Computed values

* amorphous SiO2 with 4.1 OH per nm², etch step (*O)SiF3 + HF(g) + MeOH(g) → *OH + CH3OH(g) + SiF4(g) (HF breaking the last Si-O back bond, with MeOH as the proton's relay; once the site has reacted with 2 HF), at the Si that starts bonded to F at 1.56, F at 1.57, F at 1.57 and O at 1.60 Å, whose 1.60 Å bond breaks, 1.45 nm² cell: r²SCAN+rVV10 (remark: one patch of a glass that a learned potential made; one site of one small amorphous model; the surface is metastable, as it has a lower form) new O-H bond length in the product 0.96 Å